## bismuth copper oxyselenide (BiCuOSe) (P4/nmm)
r²SCAN+rVV10 results
density: 8.95 g/cm³
energy above competing phases: -11 meV/atom
cohesive energy: 3.82 eV/atom
expt.: density 8.9 g/cm³ (ZrCuSiAs type, 298 K, theoretical density from lattice parameters)